crystal, space group, method, result
Sc2Se2S, Immm, r²SCAN, rate of change of the band gap with pressure -57.8 meV/GPa; computed bandgap volume deformation potential αV 3.10 eV; computed rate of change of the minimum vertical gap with the natural logarithm of volume 0.06 eV; bulk modulus (K) 53.7 GPa
ordered Ge0.25Si0.75, P-4m2, r²SCAN, elastic modulus c11 187 GPa; elastic modulus c12 28.6 GPa; elastic modulus c13 56.9 GPa; elastic modulus c33 158 GPa; elastic modulus c44 79.0 GPa; elastic modulus c66 50.7 GPa
CuC4N10H10Br2, P-1, r2SCAN+rVV10, elastic modulus c45 1.5 GPa; elastic modulus c46 3.4 GPa; elastic modulus c56 -3.0 GPa
LiYW2O8, P2/c, r²SCAN, spin-orbit-corrected cohesive energy E_coh 6.37 eV atom⁻¹
Mg8AgAl2, Immm, r²SCAN, occupation n_4d per Ag atom 9.9; mean energy of the filled silver 4d states measured from the Fermi level -5.54 eV; occupation n_3p per Al atom 3.8; mean energy of the filled aluminum 3p states measured from the Fermi level -2.50 eV
Cr5CoRh6, Immm, r²SCAN, 3d-projected local density of states at the Fermi level per eV per chromium atom 0.77; 3d-projected local density of states at the Fermi level per eV per cobalt atom 1.07; 4d-projected local density of states at the Fermi level per eV per rhodium atom 0.64
CsCuF5, Immm, r²SCAN, largest spin magnetic moment in an atom-centered sphere 0.37 μB
Ni4Sn3Sb9, Cm, r²SCAN, ρλ product along the least favorable axis 52.8 ×10⁻¹⁶ Ω m²
Pt9ZnAl2, P4/mmm, r²SCAN, nearest-neighbour Pt–Al distance 2.71 Å; shortest Pt–Pt distance 2.74 Å; nearest-neighbour Pt–Zn distance 2.75 Å
C28H32N2O4S4, P-1, HSE06, "computed smallest direct band-gap energy Eg,dir 4.53 eV; computed electronic band gap Eg with SOC included 4.52 eV"
Na2PuTe3, C2/m, r2SCAN+rVV10, magnetic moment 0.00 μ_B/atom
CrMnIrAl, F-43m, r²SCAN, unscreened intraband plasma energy 3.81 eV; energy of the lowest-lying plasmon 19.39 eV; solar absorptance of an opaque sample 51 %; visible light transmission (VLT) through a 10 nm film 23 %; average interband contribution to Im(ε) in the 800–2500 nm range 15